Simulation summary

orthorhombic Al1 Ga1 In1 Sb3 [C222$_{1}$] | DFT-PBEsol | effective mass of electrons: 0.02 m0
monoclinic As4 Ga4 In1 P1 [Cm] | PET-OMAD-S (machine-learned potential) | B$_{0}$: 63 GPa